Computed values

[r2SCAN on HSE06 geometries] AlN, Ti–Ca complex (Ti_{Al}–Ca_{Al}), charge -1, spin 1/2, about Cs symmetry, nucleus: Ti with 4 N at 1.90 to 2.05 Å, part of the defect and with the most spin (remark: not checked against measurements): quadrupole coupling eQVzz/h of ⁴⁷Ti = 23.3 MHz